Calculated properties

crystal & case & theory & remark & I$_{IR}$ per cell (in-plane, x + y) [km/mol] \\
\hline
(101) surface of α-cristobalite SiO$_2$ with 4.9 Q³ silanols/nm² & band of the O-H stretch of weakly hydrogen-bonded OH bonded to Si (the lower in wavenumber of 2 such; one mode per cell) at the reacting site before the step O-H* + Si(nPr)Cl3 → O-Si(nPr)Cl2* + HCl, 1.6 nm² cell & DFT-PBEsol & not checked against measurements; rough, from few k-points & 540 \\